Simulation summary

The (100) surface of HfFe4Ge2 (P42/mnm) (6.9 Å film) was studied in r2SCAN+rVV10, where its computed band-gap energy equals 0.00 eV. Ge2 Si1 Ta3 Zr3 (P6̄, hexagonal) was studied in HSE06, where its computed band-gap energy equals 0.00 eV. Within r2SCAN, K2NiF4-type Ca₂SiO₄ is found to have a computed band-gap energy of 4.91 eV. Within PBEsol, a (001) film of PtNi2 (about 11 Å thick) is found to have a computed band-gap energy of 0.00 eV. Within PBEsol, the (110) facet of Hf₂TaAu intermetallic (P4/mmm, tetragonal) (7.1 Å thick layer) is found to have a computed band-gap energy of 0.00 eV. Within HSE06, the (010) facet of Y₂IrSi (yttrium iridium silicide) (Amm2, orthorhombic) (8.3 Å thick layer) is found to have a computed band-gap energy of 0.00 eV. The (112̄0) facet of C1 N1 Ta2 (P6̄m2, hexagonal) (8.9 Å thick layer) was studied in BEEF-vdW, where its computed band-gap energy equals 0.00 eV. The (110) facet of Mn₂As (manganese arsenide) (F4̄3m, cubic) (9.7 Å thick layer) was studied in PBEsol+DMFT, where its computed band-gap energy equals 0.00 eV.